{"formula": "beta-Si₃N₄", "sg": "P6₃/m, No. 176", "case": "Hᵢ center, charge +1, C3 symmetry, local vibrational mode: the highest of 3, mainly a stretch of N-H", "xc": "HSE06 at r2SCAN's lattice", "remark": "rough, as the stretch pulls hard on its neighbours", "vibrational frequency in the harmonic approximation [1/cm]": 2513}
{"formula": "CHCHCCHCH on Mo(110)", "xc": "rev-vdW-DF2", "remark": "this method missed its lab check", "E_form using CH₄ gas and H₂ gas as references [eV]": 3.24}
{"formula": "NF₃ on amorphous SiO₂ with 4.1 Si-CH₃ groups/nm²", "case": "coverage 0.69 per nm², reacted: split into CH3NF2 (with CH3 from the surface, unbound) and F (on Si), 1 F-N bond opened", "xc": "ωB97M-V//r2SCAN+rVV10", "remark": "not checked against measurements; one small patch, and a learned potential made the glass; other products may be lower", "reactive adsorption energy relative to the gas-phase molecule (negative = exothermic) [eV]": -3.54}
{"formula": "layered hexagonal (held flat) Al0.67Sc0.33N with Lu on 4.17% of the cation sites", "case": "stress-free, one quasi-random Al30Sc16Lu2N48 cell", "xc": "r2SCAN+rVV10", "volume per cation [Å^3]": 22.28, "axial ratio": 1.252}